1. Mg3SeS2 (Immm), (010) surface, ending in Mg3SeS2 over Mg3SeS2, from the bulk band edges: DFT-HSE06 EA 2.38 eV
2. CaSiP2 (P4_12_12, no. 92), (102) face, outermost layer P, subsurface 3 Ca (out of Ca3Si), CaSi (out of Ca3Si) and P, from the bulk band edges: DFT-r2SCAN EA 3.41 eV